Simulation summary

Ta3C (R-3m) by r2SCAN -> calculated bandgap energy 0.0 eV
ClI₃Sn₂ (C2/m) by r2SCAN+rVV10 -> calculated bandgap energy 2.3 eV
SrLa2Co3O9 (C2/c) by HSE06 -> calculated bandgap energy 0.2 eV
MoN₆Th₃ (Cmc2₁) by HSE06 -> calculated bandgap energy 3.1 eV
CoMg₂O₄ (Fd3̄m) by HSE06 -> calculated bandgap energy 2.6 eV
RhTi₅Zn₄ (P4/mmm) by r2SCAN -> calculated bandgap energy 0.0 eV
O₆Sr₂VZr (P1̄) by HSE06 -> calculated bandgap energy 2.5 eV
BaLa2Rh9 (R-3m) by r2SCAN -> calculated bandgap energy 0.0 eV
alpha-Bi₂O₅Se (Aem2) by HSE06 -> calculated bandgap energy 4.1 eV
Cl₁₈CsFeLaZr₆ (P3̄1c) by r2SCAN+rVV10 -> calculated bandgap energy 1.9 eV
RbAg2BrCl2 (P21/m) by HSE06 -> calculated bandgap energy 3.2 eV
AsF₅N₂ (P1) by HSE06 -> calculated bandgap energy 7.9 eV
Al₄CoFeY₂ (Amm2) by r2SCAN -> calculated bandgap energy 0.0 eV
Cs3RbCd2F9 (P-3m1) by r2SCAN -> calculated bandgap energy 0.0 eV
lithium aluminum tetrafluoride (LiAlF₄) (C2/c) by HSE06 -> calculated bandgap energy 9.9 eV
ClH₄Rb₅ (Immm) by r2SCAN+rVV10 -> calculated bandgap energy 3.5 eV
FeTe2 (Pa-3) by HSE06 -> calculated bandgap energy 0.0 eV [experiment: FeTe2 (marcasite, Pnnm): band gap 0.92 eV (polycrystal, thermal gap, from data above 600 K)]
Ca₂MgO₆Pt (P2₁/c) by HSE06 -> calculated bandgap energy 0.1 eV
Cl₆Fr₂InK (Fm3̄m) by HSE06 -> calculated bandgap energy 5.1 eV
Ni₂Sc₆Zn (Immm) by r2SCAN -> calculated bandgap energy 0.0 eV
CsS₂V (C2/c) by HSE06 -> calculated bandgap energy 1.6 eV
FeNi₃Rh₂ (C2/m) by r2SCAN -> calculated bandgap energy 0.0 eV
Br₆InLu (C2) by r2SCAN+rVV10 -> calculated bandgap energy 3.1 eV
As₂InZn₂ (P3̄m1) by r2SCAN -> calculated bandgap energy 0.0 eV